With r2SCAN ΔSCF on r2SCAN+rVV10 geometries, we obtain for a surface Si atom (bonded to 4 O, and to N of the adsorbate; 1.4 Å below the adsorbate-free surface's top heavy atom) beside intact adsorbed ZrCp(NMe2)3 on dehydrated a-SiO₂ surface carrying free OH groups (1.4 per nm²) alongside strained, exposed Si atoms (coverage 0.69 per nm²) (remark: its lab check passed, but had no case like this; one small patch, and a learned potential made the glass; the surface is metastable, as it has a lower form; partly dissociated, with a bond stretched by over 18%; at best metastable, as a reacted form is lower) a Si 2p3/2 core-level binding energy (CLBE, from the surface's pre-adsorption vacuum level, aligned to one measured peak) of 108.94 eV, a Si 2p3/2 relative binding energy (substrate line set to zero) of 0.13 eV, an initial-state Si 2p3/2 chemical shift referenced to the substrate signal of 0.64 eV and a final-state (screening) contribution to the Si 2p3/2 binding energy shift from the substrate line of -0.51 eV.

With r2SCAN on HSE06 geometries, we obtain for the nitrogen–scandium complex (N_O–Sc_Hf) in monoclinic HfO₂ (space group P2₁/c) (charge +1, spin 1/2, on the O site with 3 Hf at a mean 2.08 Å, about C1 symmetry, nucleus: Hf with 7 O at 2.03 to 2.25 Å, 3.09 Å from the atom with the most spin) a Voronoi spin population of the atom of 0.011 electrons.